At the r2SCAN level, a zirconium atom occupying a tantalum lattice site in MgTaNi2 (space group #123) (sublattice concentration 1/8) shows a density of states within about 0.4 eV of the Fermi level of 0.616 states/eV per atom. At the optB88-vdW level, a silicon atom occupying a gallium lattice site in NbCr4Ga (space group #216) (sublattice concentration 1/4) (remark: doubtful: it includes the strain energy of another functional's geometry) shows a substitution energy of -0.2 eV. According to LDA, MnIrCl6 (space group #5) has a volume of 21 Å³ per atom. At the r2SCAN level, Zr3O (space group P6322) shows a density of states within about 0.4 eV of the Fermi level of 0.628 states/eV per atom.